Calculated properties

Calculations on the band of the antisymmetric Si-C stretch of CH3 bonded to Si (mixed with the rock of CH3 bonded to Si; skeletal bend at Si bonded to two C and two O; one mode per cell) at the reacting site after the step O-H* + SiMe3(OMe) → O-SiMe2(OMe)* + CH4 on alpha-cristobalite SiO₂ (101) surface carrying 4.9 × 10¹⁴ single silanols/cm² (computational cell 1.6 nm² in area) with r2SCAN+rVV10 (remark: the product may have lower forms) yield a mean length of the bonds involved in the stretch of 1.845 Å, a Cartesian harmonic force constant k coupling the two atoms along their bond of 16.2 eV/Å² and a relative contribution of the named vibration to the band of 55 %.